DFT results

crystal  space group  system  theory  result
FLuO3Se  No. 11  interstitial F  HSE06 hybrid DFT  (+1/-1) CTL above the VBM 1.17 eV; (+1/-1) CTL below the CBM 4.24 eV
Y2FeCrO6  P21/c  (010) surface, ending in 2 O over Y  r2SCAN+U  surface formation energy 1.6 J m⁻²